Within DD-PBE0 on HSE06 geometries, an Al vacancy neighboring a Cl dopant on an O site in α-Al2O3 in R-3c (charge -1, spin 1/2, about C1 symmetry, nucleus: Al with 6 O at 1.85 to 1.97 Å, 4.0 Å from the atom with the most spin) (remark: the isotropic part lacks core polarization) is found to have an isotropic ²⁷Al hyperfine coupling a of 4.48 MHz and an axial ²⁷Al hyperfine coupling b (A∥ = a + 2b) of 1.47 MHz.